According to r²SCAN, Na₃Ag₂Sn₄ (C2/m) has a lightness (L*) of 79, a CIELAB a* (+ red, − green) of -2, a CIELAB b* of -4 and a chroma C* of 4.
According to r2SCAN+U, BaSn₂VF₈ (P-1) has a V-site μ_spin magnitude (incl. SOC) of 2.27 Bohr magnetons and a net spin moment μS from a spin-orbit calculation of 3.00 μB per formula unit.